{"compound": "Br⁻ production by DEA to gas-phase LuBr2 with LuBr as the neutral fragment", "method": "B2GP-PLYP-D3(BJ)//ωB97X-D3(BJ)", "remark": "not checked against measurements", "thermochemical threshold energy at 0 K [eV]": 0.52}
{"compound": "reaction CuCl(PF3)(g) + e⁻ → CuCl⁻(g) + PF3⁺(g) + e⁻", "method": "PBE0-D3(BJ)//ωB97X-D3(BJ)", "remark": "not checked against measurements", "thermochemical threshold energy at 0 K [eV]": 11.40}
{"compound": "the gas-phase dissociative electron attachment e⁻ + SiHFBr2 → SiHFBr + Br⁻", "method": "ωB97M-V//ωB97X-D3(BJ)", "remark": "not checked against measurements", "thermochemical threshold energy at 0 K [eV]": 0.81}
{"compound": "the gas-phase dissociative ionization e⁻ + Ru(NH2) → Ru⁺ + NH2 + 2 e⁻", "method": "r²SCAN-D4//ωB97X-D3(BJ)", "remark": "not checked against measurements; an atom's spin-orbit lowering may be too small", "thermochemical threshold energy at 0 K [eV]": 10.20}
{"compound": "Cl⁻ production by DEA to gas-phase SnCl3(NCO) with SnCl2(NCO) as the neutral fragment", "method": "ωB97M-V//ωB97X-D3(BJ)", "remark": "not checked against measurements", "thermochemical threshold energy at 0 K [eV]": 0.01}
{"compound": "electron-attachment-induced fragmentation of vapor-phase BHFCl into BHCl⁻ and neutral F", "method": "CCSD(T)//ωB97X-D3(BJ)", "remark": "not checked against measurements", "thermochemical threshold energy at 0 K [eV]": 6.49}
{"compound": "gas-phase dissociative ionization e⁻ + Ta(NtBu)H3 → TaH3 + NtBu⁺ (rearranged) + 2 e⁻", "method": "PBE0-D3(BJ)//ωB97X-D3(BJ)", "remark": "not checked against measurements", "thermochemical threshold energy at 0 K [eV]": 12.39}
{"compound": "the gas-phase dissociative electron attachment e⁻ + Hf(OH)3 → Hf(OH)2⁻ + OH", "method": "PBE0-D3(BJ)//ωB97X-D3(BJ)", "remark": "not checked against measurements", "thermochemical threshold energy at 0 K [eV]": 5.23}
{"compound": "the gas-phase ion-pair formation e⁻ + BMe → B⁺ + CH3⁻ + e⁻", "method": "PBE0-D3(BJ)//ωB97X-D3(BJ)", "remark": "not checked against measurements", "thermochemical threshold energy at 0 K [eV]": 12.63}
{"compound": "gas-phase dissociative ionization e⁻ + OiPr → iPr⁺ + O + 2 e⁻", "system": "parent molecule: isopropoxyl radical", "method": "B2GP-PLYP-D3(BJ)//ωB97X-D3(BJ)", "remark": "not checked against measurements", "thermochemical threshold energy at 0 K [eV]": 11.12}
{"compound": "gas-phase dissociative ionization e⁻ + GeMe3(OAc) → GeMe3⁺ + OAc + 2 e⁻", "method": "r²SCAN-D4//ωB97X-D3(BJ)", "remark": "not checked against measurements", "thermochemical threshold energy at 0 K [eV]": 10.40}
{"compound": "the gas-phase dissociative ionization e⁻ + WFCl4 → WFCl3 + Cl⁺ + 2 e⁻", "method": "PBE0-D3(BJ)//ωB97X-D3(BJ)", "remark": "not checked against measurements", "thermochemical threshold energy at 0 K [eV]": 16.06}
{"compound": "Br⁻ formation from gaseous SiFBrI2 by electron-induced ion-pair dissociation, leaving SiFI2⁺", "method": "B2GP-PLYP-D3(BJ)//ωB97X-D3(BJ)", "remark": "not checked against measurements", "thermochemical threshold energy at 0 K [eV]": 8.02}
{"compound": "gas-phase dissociative ionization e⁻ + NiCpH → NiCp⁺ + H + 2 e⁻", "method": "CCSD(T)//ωB97X-D3(BJ)", "remark": "not checked against measurements", "thermochemical threshold energy at 0 K [eV]": 9.69}
{"compound": "gas-phase dissociative electron attachment e⁻ + Hdmae → CH2NMe2 + CH2OH⁻", "system": "parent molecule: 2-dimethylaminoethanol", "method": "B2GP-PLYP-D3(BJ)//ωB97X-D3(BJ)", "remark": "not checked against measurements", "thermochemical threshold energy at 0 K [eV]": 3.57}
{"compound": "the gas-phase dissociative electron attachment e⁻ + TaCl3(OMe) → TaCl2(OMe)⁻ + Cl", "method": "ωB97M-V//ωB97X-D3(BJ)", "remark": "not checked against measurements", "thermochemical threshold energy at 0 K [eV]": 3.46}